DFT results

ZrNb<sub>9</sub> in P4/m was studied in r2SCAN meta-GGA, where its net magnetic moment μ equals 0.0 Bohr magnetons per atom. Within r2SCAN meta-GGA, RbIrNbO<sub>6</sub> in Cm is found to have a net magnetic moment μ of 0.0 Bohr magnetons per atom. Lu<sub>3</sub>ZrHgTl<sub>3</sub> in R-3m was studied in r2SCAN meta-GGA, where its net magnetic moment μ equals 0.0 Bohr magnetons per atom. LiHf<sub>3</sub>N<sub>4</sub> in I-43m was studied in r2SCAN meta-GGA, where its net magnetic moment μ equals 0.0 Bohr magnetons per atom. InGaSe<sub>3</sub> in C2/m was studied in r2SCAN+rVV10, where its net magnetic moment μ equals 0.0 Bohr magnetons per atom. Sc<sub>2</sub>WO<sub>6</sub> in P4<sub>2</sub>/mnm was studied in HSE06 hybrid DFT, where its net magnetic moment μ equals 0.0 Bohr magnetons per atom. Within r2SCAN meta-GGA, Sr2Rh in I4/mcm is found to have a net magnetic moment μ of 0.0 Bohr magnetons per atom. Within r2SCAN+rVV10, α-bismuth tetratitanate is found to have a net magnetic moment μ of 0.0 Bohr magnetons per atom. HgTiO<sub>3</sub> (mercury titanate) in R-3 was studied in r2SCAN+rVV10, where its net magnetic moment μ equals 0.0 Bohr magnetons per atom. ZrNbBi2 in P4mm was studied in r2SCAN+D4, where its net magnetic moment μ equals 0.0 Bohr magnetons per atom. Within r2SCAN meta-GGA, Ba2MoO5 in I4cm is found to have a net magnetic moment μ of 0.0 Bohr magnetons per atom. TlNbO<sub>3</sub> (thallium niobate) in Fd-3m was studied in r2SCANh, where its net magnetic moment μ equals 0.0 Bohr magnetons per atom.